formula	space group	method	remark	maximum zone-center phonon frequency (no LO-TO splitting) [cm⁻¹]
InHF	F-43m	SevenNet-0 (machine-learned potential)	without LO-TO splitting	672
Mg$_3$Sb$_2$P$_4$	P-43m, No. 215	PBEsol	without LO-TO splitting	310